Calculated properties

m-HfO2, iridium incorporated on the hafnium sublattice (Ir_{Hf}), charge +2, spin 3/2, about C1 symmetry, nucleus: Ir with 6 O at 1.86 to 2.01 Å, part of the defect and with the most spin; HSE06 (remark: transition-metal guests' couplings missed their lab check; the ground state is unsure; the orbital term is left out, and may be large; the isotropic part lacks core polarization; in a test radical the isotropic part was over 25% off the all-electron value); anisotropic ¹⁹³Ir hyperfine constant b (A∥ = a + 2b) 1.54 MHz
monoclinic ZrO2 (space group P21/c, #14), iridium incorporated on the zirconium sublattice (Ir_{Zr}), charge +1, spin 1, about C1 symmetry, nucleus: Ir with 6 O at 1.85 to 2.05 Å, part of the defect and with the most spin; PBEsol on HSE06 geometries (remark: transition-metal guests' couplings missed their lab check; the ground state is unsure; the orbital term is left out, and may be large; the isotropic part lacks core polarization); anisotropic ¹⁹³Ir hyperfine constant b (A∥ = a + 2b) 10.7 MHz